DFT results

Q: What does r²SCAN give for Ni_Co in CaCo2As2 in I4/mmm, No. 139 (1 out of 10)?
A: The energy of substitution is -0.29 eV.

Task: estimate the PET-OMAD-S (machine-learned potential) result for Ge_Al in GaAlO3 in R32, No. 155 (1 out of 8).
Answer: energy of substitution 4.74 eV

Q: What does LDA give for Ba_Sr in SrAg2AlSb in I4mm, No. 107 (1 out of 5)?
A: The energy of substitution is 0.07 eV.

Task: estimate the PBEsol result for Si substituting for Al in Ti2AlC MAX phase in P63/mmc (1 in 8) (remark: doubtful: it includes the strain energy of another functional's geometry).
Answer: energy of substitution -0.55 eV

Q: What does r²SCAN give for Sc_Ba in cotunnite-type BaH2 (1 out of 8)?
A: The energy of substitution is 1.23 eV.

Q: What does PBE give for Sn_Tl in hexagonal close-packed Tl (-1% (0001) epitaxial strain, dopant fraction 1/36)?
A: The energy of substitution is 0.08 eV.

Q: What does PBEsol give for Au substituting for Rh in Ti2Ru3RhAl2 in P4/mmm (1 in 4)?
A: The energy of substitution is 1.04 eV.

Task: estimate the PBEsol result for Ga_Si (site 1 of 2) in ordered Ge0.25Si0.75O2 in C2, No. 5 (1 out of 12).
Answer: energy of substitution 5.91 eV

Task: estimate the PBE result for Cl_Se (next to 2 Mo and 1 W) in NbW2MoSe8 in Pmm2, No. 25 (1 out of 16) (remark: doubtful: it includes the strain energy of another functional's geometry).
Answer: energy of substitution 0.52 eV

Task: estimate the r²SCAN result for Bi_V (site 2 of 2) in TiV3O8 in C2/m, No. 12 (1 out of 9) (remark: doubtful: it includes the strain energy of another functional's geometry).
Answer: energy of substitution 5.02 eV

Q: What does r2SCAN+SOC give for Sb_Ge in WGeSi in I4mm, No. 107 (1 out of 9) (remark: doubtful: it includes the strain energy of another functional's geometry)?
A: The energy of substitution is 1.68 eV.

Task: estimate the MACE-MPA-0 (machine-learned potential) result for Sb_Si (site 2 of 2) in ordered Si0.5Ge0.5 in P63mc, No. 186 (1 out of 16).
Answer: energy of substitution 0.52 eV

Q: What does PBE give for Mo_Nb (site 2 of 3) in TaNb3C3 in R3m, No. 160 (+1.5% biaxial strain in the (0001) plane (indexed on the ordered cell), 1 in 12)?
A: The energy of substitution is 0.46 eV.

Q: What does PBE give for F_O (site 3 of 3) in β-Ga2O3 in C2/m, No. 12 (1 out of 18) (remark: doubtful: it includes the strain energy of another functional's geometry)?
A: The energy of substitution is 0.37 eV.

Q: What does LDA give for Lu substituting for Nd in LaNdH6 in R-3m (1 in 4)?
A: The energy of substitution is -0.15 eV.

Task: estimate the PBE result for Ge substituting for Ga (6-fold site) in Ga3Te4 in I41/amd (1 in 12).
Answer: energy of substitution 0.35 eV

Q: What does PET-OMat-S (machine-learned potential) give for Ta substituting for V in C15 ZrV2 in Fd-3m (1 in 16)?
A: The energy of substitution is 0.05 eV.

Q: What does WC give for F_O (next to 2 Ge) in GeSiN2O in Cm, No. 8 (1 out of 6) (remark: doubtful: it includes the strain energy of another functional's geometry)?
A: The energy of substitution is 1.49 eV.

Q: What does PBE give for Hf_Ta (6-fold site) in Ta2NbN3 in P-62c, No. 190 (1 out of 12) (remark: doubtful: it includes the strain energy of another functional's geometry)?
A: The energy of substitution is -1.49 eV.

Task: estimate the PBE result for Ta_Nb in NbMoCo4 in F-43m, No. 216 (1 out of 4) (remark: doubtful: it includes the strain energy of another functional's geometry).
Answer: energy of substitution -0.18 eV

Q: What does r²SCAN give for Sr_Y (10-fold site) in Y4As2S3 in P-6m2, No. 187 (1 out of 12) (remark: doubtful: it includes the strain energy of another functional's geometry)?
A: The energy of substitution is 1.14 eV.

Task: estimate the r2SCAN+D3(BJ)-ATM result for O_N (next to 1 In and 3 Sc) in ordered Sc0.5In0.5N in Pmn21, No. 31 (1 out of 16) (remark: doubtful: it includes the strain energy of another functional's geometry).
Answer: energy of substitution -2.34 eV

Task: estimate the MACE-MPA-0 (machine-learned potential) result for C_O (4-fold site) in KNb4O5F in P4/mmm, No. 123 (1 out of 15).
Answer: energy of substitution 4.43 eV

Q: What does LDA give for S_As in Sb3AsSe3 in R3m, No. 160 (1 out of 4) (remark: doubtful)?
A: The energy of substitution is 0.73 eV.

Task: estimate the r²SCAN result for Cl_S in PtS2 in P-3m1, No. 164 (-0.8% (0001) epitaxial strain, dopant fraction 1/18) (remark: doubtful: it includes the strain energy of another functional's geometry).
Answer: energy of substitution 0.51 eV

Q: What does AM05 give for Al_Mg in half-Heusler MgCuSn (1 out of 8) (remark: doubtful: it includes the strain energy of another functional's geometry)?
A: The energy of substitution is 0.24 eV.

Task: estimate the PBEsol result for Zr_Th in ThOs2B2 in Fddd, No. 70 (1 out of 6).
Answer: energy of substitution 1.19 eV

Q: What does PBEsol give for Pb_Ga in ThGa2 in P6/mmm, No. 191 (-0.75% (0001) epitaxial strain, dopant fraction 1/16)?
A: The energy of substitution is 1.82 eV.

Task: estimate the LDA result for Si substituting for B in AlBSb2 in R3m (1 in 7).
Answer: energy of substitution -0.50 eV

Task: estimate the LAK result for Sn_Sb (site 2 of 4) in Ga3Al3As2Sb4 in P1, No. 1 (1 out of 8) (remark: doubtful: it includes the strain energy of another functional's geometry).
Answer: energy of substitution 1.18 eV

Q: What does vdW-DF-C09 give for Br_Se (site 1 of 3) in ordered MoSe1.5Te0.5 in P3m1, No. 156 (-3% (0001) epitaxial strain, dopant fraction 1/12) (remark: doubtful: it includes the strain energy of another functional's geometry)?
A: The energy of substitution is 0.71 eV.

Task: estimate the PBE result for Cd_Al (6-fold site) in Sc3YAl2N6 in C2, No. 5 (1 out of 6).
Answer: energy of substitution 4.09 eV